Computed values

formula, symmetry, functional, largest lasting magnetic moment of any d shell in the paramagnetic regime [Bohr magnetons], largest instantaneous d-shell magnetic moment [Bohr magnetons], ratio of the quasiparticle effective mass to the band mass
Fe2WCSn, P4/mmm, PBEsol+DMFT, 1.379, 2.074, 3.732